Computed values

compound, space group, system, functional, remark, workfunction [eV], measured
Fe₂CoAu, Pmmm, "(110)-oriented surface, 4.3 Å film", GGA-PBE, -, 4.73, -
Al₂Cu, -, "(110)-oriented film, about 12 Å thick", GGA-PBE, -, 4.41, -
YPtCd, -, "(110)-oriented film, about 8 Å thick, with Mg for the outermost Cd", optB88-vdW, -, 3.28, -
ordered Hf₀.₄Zr₀.₆N, Immm, "(010)-oriented surface, 6.8 Å film", GGA-PBE, -, 2.16, -
PtNiSi₂, Pmn2₁, "(010)-oriented surface, 5.4 Å film", GGA-PBE, -, 5.05, -
B2 HfCo, Pm-3m, "(110)-oriented surface, 6.6 Å film", GGA-PBEsol, -, 4.07, -
YSc₂N₃, P-3m1, "(10-10)-oriented surface, 11.3 Å film", GGA-PBEsol, -, 3.64, -
IrPt, C2/m, "(100)-oriented surface, 13.5 Å film", GGA-PBE, -, 5.56, -
orthorhombic NiGe, Pnma, "(100) surface, 13.5 Å film", r²SCAN, -, 4.72, -
hcp Fe, -, "(0001)-oriented surface, 9.5 Å film", DFT-LDA, doubtful, 5.53, "Fe (Im-3m): work function 4.7 eV (approximate value, photoelectric)"
RuIr₅, C2/m, "(100)-oriented surface, 8.8 Å film", DFT-LDA, -, 5.76, -
CoRu, R-3m, "(11-20)-oriented surface, 6.4 Å film", r²SCAN, doubtful, 4.56, -
NiCdSn2, P-3m1, "(10-10) surface, 14.6 Å film", GGA-PBEsol, -, 4.30, -
HfIn, Pnma, "(010)-oriented surface, 8.2 Å film", GGA-PBEsol, -, 4.29, -
NiAs-type VP, -, "(10-10)-oriented surface, 5.4 Å film", GGA-PBEsol, -, 4.92, -
Ru₂Al₃, I4/mmm, "(001)-oriented surface, 7.2 Å film", GGA-PBE, -, 3.38, -
NiO, -, "(001)-oriented film, about 8 Å thick, with Cd for the outermost Ni", GGA-PBE, -, 3.88, -
ordered FeS₀.₅Se₀.₅, P4mm, "2D sheet, 3 layers", r²SCAN, doubtful, 4.45, -
NbWTe4, Cm, "sheet, 2 layers", DFT-LDA, -, 5.20, -
TiS₂, P-3m1, "2D sheet, 1 layer", PBE+D3(BJ), doubtful, 5.71, -
ZrSnS2Se2, Cm, "sheet, 2 layers", r²SCAN+rVV10, doubtful, 6.26, -
MnRhP₄, P2/m, "(110)-oriented surface, 4.8 Å film", GGA-PBE, -, 4.79, -
TaSSe, -, "P substitutional on S (P_S) in a sheet, 1 in 12", GGA-PBEsol, -, 4.92, -
WC-type NbN, -, "(11-20)-oriented surface, 5.9 Å film", GGA-PBE, -, 3.96, NbN (phase not stated): work function 3.92 eV